GGA-PBEsol run on trigonal Al3Cu2 in P-3m1, No. 164, As at the Cu position, 1 of 12 replaced finished: D(E) averaged from about 0.4 eV below to about 0.4 eV above EF = 0.283 states/eV per atom
HISS run on tetragonal As2BaNbNi in I-4m2, No. 119 finished: D(E) averaged from about 0.4 eV below to about 0.4 eV above EF = 0.492 states/eV per atom
GGA-PBEsol run on BaSi2 in P6/mmm, neutral Ba interstitial, 36-atom cell finished: D(E) averaged from about 0.4 eV below to about 0.4 eV above EF = 0.485 states/eV per atom
GGA-PBEsol run on tetragonal CuO in P42/mmc, No. 131, neutral O vacancy, (001)-oriented, in-plane biaxial strain of +1.5%, supercell size 32 atoms finished: D(E) averaged from about 0.4 eV below to about 0.4 eV above EF = 0.568 states/eV per atom
r²SCAN+rVV10 run on bcc Mo, Sr at a substitutional site, dopant: Sr, 6.25% finished: D(E) averaged from about 0.4 eV below to about 0.4 eV above EF = 0.605 states/eV per atom
GGA-PBEsol run on monoclinic AuPd5 in C2/m, No. 12, neutral Au on the Pd site (site 3 of 3), simulation box of 36 atoms finished: D(E) averaged from about 0.4 eV below to about 0.4 eV above EF = 1.501 states/eV per atom
r²SCAN run on PdAu3In in C2/c, Al substituting for In, 1 in 6 finished: D(E) averaged from about 0.4 eV below to about 0.4 eV above EF = 0.278 states/eV per atom
r²SCAN run on tetragonal Ba2InSr in P4mm, No. 99, Ca at the Ba position (12-fold site), 1 of 16 replaced finished: D(E) averaged from about 0.4 eV below to about 0.4 eV above EF = 1.102 states/eV per atom